rev-vdW-DF2 predicts that SiF2 adsorbed on Co/Si-terminated CoSi(100) has a shortest Si–Co bond length between adsorbate and surface of 2.10 angstrom, a shortest Si-Si bond length at the adsorbate/surface interface of 2.90 angstrom and a F–Si bond length in the adsorbate of 1.60 angstrom.

rev-vdW-DF2 predicts that c-CH(Si)CHCHCHCH on CoSi2(110) with mixed Co/Si termination has a shortest Si–Co bond length between adsorbate and surface of 2.54 angstrom, a shortest Si-Si bond length at the adsorbate/surface interface of 2.59 angstrom, a Si–C bond length in the adsorbate of 1.96 angstrom and a longest C-C bond length in the adsorbate of 1.49 angstrom.

RPBE gives SiH2 on clean Co(0001) (coverage 1.19 × 10¹⁴ cm⁻², molecular state) a shortest bond from adsorbate Si to surface Co of 2.25 angstrom.